Simulation summary

When the neutral Te vacancy (site 2 of 3) in rhombohedral Cd3MgSeTe3 (R3m) (32-atom supercell, referenced to the pure elements) is calculated with PET-MAD-S 1.6 (machine-learned potential), the E_f is 2.82 eV.
We ran LDA on neutral antisite In on the As sublattice (site 3 of 3) in orthorhombic GaInAsSb (Pmm2) (24-atom supercell, referenced to the pure elements) (remark: doubtful: it includes the strain energy of another functional's geometry) and found that its E_f is 1.39 eV.
When neutral antisite Al on the Co sublattice (site 3 of 3) in orthorhombic Al6Co5Fe (Cmmm) (36-atom supercell, referenced to the pure elements) is calculated with r2SCAN, the E_f is 1.64 eV.
We ran vdW-DF3-opt1 on the neutral N vacancy (site 3 of 7) in monoclinic Al3Sc4N7 (Cm) (42-atom supercell, referenced to the pure elements) (remark: doubtful: it includes the strain energy of another functional's geometry) and found that its E_f is 3.93 eV.
We ran r2SCAN on a neutral Al-on-Cu antisite (next to 4 Al and 8 Pt) in RuPt4Cu2Al (P4/mmm) (32-atom cell, from the pure elements) and found that its E_f is -1.73 eV.
We ran PBEsol on the neutral S vacancy in tetragonal ScAsS (P4/nmm) (48-atom supercell, referenced to the pure elements) (remark: doubtful) and found that its E_f is 3.41 eV.
When neutral antisite W on the Mg sublattice in tetragonal Pd9WMg2 (P4/mmm) (48-atom supercell, referenced to the pure elements) is calculated with r2SCAN, the E_f is 1.19 eV.
When a neutral W interstitial in WSi4C5 (R3m) (40-atom cell, from the pure elements) is calculated with PBEsol, the E_f is 4.38 eV.
When neutral antisite Ti on the Hf sublattice (site 3 of 5) in triclinic ordered Hf0.625Ti0.375C (P1) (48-atom supercell, referenced to the pure elements) is calculated with OFR2 (remark: doubtful: it includes the strain energy of another functional's geometry), the E_f is 0.43 eV.
We ran HSE06 on neutral antisite Ge on the Sn sublattice in monoclinic ordered Sn0.125Ge0.625Si0.25 (Pm) (32-atom supercell, referenced to the pure elements) (remark: doubtful: it includes the strain energy of another functional's geometry) and found that its E_f is -0.38 eV.
We ran r2SCAN on neutral antisite Ga on the Zr sublattice (6-fold site) in hexagonal GaZr4C3 (P63/mmc) (48-atom supercell, referenced to the pure elements) and found that its E_f is 5.50 eV.
When the neutral Sc vacancy (site 2 of 2) in trigonal Al2GaSc3N6 (P-3m1) (48-atom supercell, referenced to the pure elements) is calculated with PBEsol (remark: doubtful), the E_f is 9.14 eV.